{"compound": "atomic C surface species on the Al-terminated (101̄1) face of Ni₂Al₃", "method": "rev-vdW-DF2", "shortest bond from adsorbate C to surface Al [Å]": 1.96}